First-principles data

Formula & Space group & Case & Functional & Remark & Result \\
\hline
a Ge dangling bond (backed by three Ge) near the interface of HfO2 on Ge(001) & - & 0.7 Å into the Ge from interface 2, the lower (001) face of Ge against HfO2, total charge 0, reaction: Ge-H → bare Ge + H on a nearby anion & DFT-r2SCAN & one path at one site in one model; not checked against measurements & forward barrier 0.67 eV; reverse barrier 1.34 eV; reaction energy (final less initial state) -0.66 eV \\
fluorinated anatase TiO2(001) with 4.7 terminal F per nm², after replacement of 2.3 O per nm² by 2 F each & - & removal of one surface atom as TiF4(g), 1.28 nm² cell & HSE06//r2SCAN+rVV10 & not checked against measurements; a rebuilt layer, which a real surface needn't reach; an upper bound & removal energy (at the easiest site found, with any ligands taken from the surface) 3.87 eV \\
bare (-111) surface of monoclinic ZrO2 & - & reacted SF4 (split into F3S (on O and Zr) and F (on Zr)), coverage 0.75 per nm² & r2SCAN on r2SCAN+rVV10 geometries & other products may be lower & shift of the vacuum level by the adsorbate (relative to the adsorbate-free surface) 0.23 eV \\
the gas-phase reaction MoH2Cp2 + Si(OH)3(Si(OH)3) → MoH(Si(OH)3)Cp2 + SiH(OH)3 & - & second reactant: a molecular model of an oxygen vacancy, which is an Si-Si bond; surface modeled: silica & ωB97X-D3(BJ) & - & Mo-Si distance (new bond in the first product) 2.46 Å; Mo-Si Mayer bond order (new bond in the first product) 0.90; Hirshfeld charge on the Mo in the first product 0.32 e; Si-H distance (new bond in the second product) 1.48 Å; Si-H Mayer bond order (new bond in the second product) 0.96; Hirshfeld charge on the Si in the second product 0.51 e \\
gas-phase dissociative ionization e⁻ + Sc(NEtMe)2(OH) → Sc(NEtMe)2 + OH⁺ + 2 e⁻ & - & - & PBE0-D3(BJ)//ωB97X-D3(BJ) & not checked against measurements & thermochemical threshold energy at 0 K 18.30 eV \\
sublimation 1/2 Mg2(hmds)2(C4H9)2(s) → MgC10H27NSi2(g) (C4H9 has SMILES [CH2-]CCC) & - & molecular crystal, space group C2/c, 2 formula units per primitive cell & r2SCAN+rVV10//rev-vdW-DF2 & the same calculation in rev-vdW-DF2 missed its lab check on differences between like compounds & static sublimation energy (no vibrations) 181.8 kJ/mol; sublimation enthalpy at 298 K (estimated as the static energy minus 2RT) 176.8 kJ/mol \\
encounter complex for gas-phase conversion of SiH2ClCH3 and BH3 into SiH3Cl and BH2CH3 by ligand exchange & - & singlet & PW6B95-D3(BJ)//ωB97X-D3(BJ) & not checked against measurements & enthalpy at 298 K relative to the separated reactants -67.7 kJ/mol \\
isolated GaN(0001) slab of 6 cation planes built from the P6_3mc wurtzite phase & - & 2×2 cell, with 4 × (OH⁻ added on the positive face and H⁺ added on the negative face) per 35 Å² cell & r2SCAN+rVV10 & not checked against measurements; unsure, as the film's gap is nearly or fully closed in r2SCAN+rVV10; rough & energy of a triplet state above the singlet 1.2 eV \\
otherwise clean GaAs(110) under −1.5% in-plane strain & - & reaction CH3* + H* → CH4(g) (recombinative desorption) at two bonded surface atoms (Ga-CH3 and As-H), 1.31 nm² cell & transition-state theory on HSE06-D3(BJ)//r2SCAN+rVV10 & r2SCAN+rVV10 missed its lab check on barriers; a higher saddle may lie on the way & log10 of the rate constant of crossing the barrier in s⁻¹ (400 °C) 1.4; log10 of the rate constant of crossing the barrier in s⁻¹ (550 °C) 3.5; log10 of the rate constant of crossing the barrier in s⁻¹ (700 °C) 5.0 \\
reaction TiCpCl3* → TiCpCl2* + Cl* on Si/Ti-terminated C54-TiSi2(131) (axes a < b < c) & - & - & harmonic transition-state theory on rev-vdW-DF2 & this method missed its lab check on barriers; the barrier may be too low, as DFT didn't follow the whole path; it probably has a faster way to split & log10 of the forward rate constant in s⁻¹ (200 °C) 12.2; log10 of the forward rate constant in s⁻¹ (300 °C) 12.2; log10 of the forward rate constant in s⁻¹ (400 °C) 12.2; log10 of the backward rate constant in s⁻¹ (300 °C, per site at unit coverages) -0.9; log10 of the reaction probability per collision from the gas (300 °C) 0.0 \\
α-quartz SiO2 & P3221 & B on Si's site next to S on O's site, charge +2, spin 1/2, about C1 symmetry, nucleus: O with 1 B at 1.33 Å and 1 Si at 1.65 Å, 2.96 Å from the atom with the most spin & DFT-HSE06 & - & isotropic ¹⁷O hyperfine coupling a -8.01 MHz; axial ¹⁷O hyperfine coupling b (A∥ = a + 2b) -2.89 MHz; quadrupole coupling eQVzz/h of ¹⁷O -6.15 MHz; field-gradient asymmetry η 0.52; net spin on the atom (in its Voronoi cell) 0.022 electrons; net s spin on the atom (in its PAW sphere) 0.001 electrons \\
monolayer MoS2 on a polar monolayer of α-In2Se3 & - & √7×√7 on 2×2 cells, rotated by 19°, the polar layer strained to fit, as the polar layer's dipole switches from away from MoS2 to toward it & rev-vdW-DF2 & not checked against measurements; sensitive to the choice of valence shells & change in energy 1.26 meV/Å² \\